r²SCAN ΔSCF on r²SCAN+rVV10 geometries predicts that a surface Pt atom (bonded to 8 Pt, and to Al of the adsorbate; level with the adsorbate-free surface's top heavy atom; one of 3 alike) beside the adsorbed product of the step AlMe2* → AlMe* + Me* (earlier: AlMe3 monomer dissociates at its bond to Me) on bare Pt(111) (coverage 0.94 per nm²) (remark: its lab check passed, but had no case like this; one Me had left the Al atom beforehand, which the equation doesn't show; the program warned about the relaxation's electronic state; the product may have lower forms) has a Pt 4f7/2 binding energy (referenced to the Fermi level, calibrated to one measured line) of 70.79 eV, a Pt 4f7/2 core-level shift with respect to the substrate line of -0.28 eV, a ΔBE_initial(Pt 4f7/2) vs. substrate peak of -0.46 eV and a final-state (screening) contribution to the Pt 4f7/2 binding energy shift from the substrate line of 0.18 eV.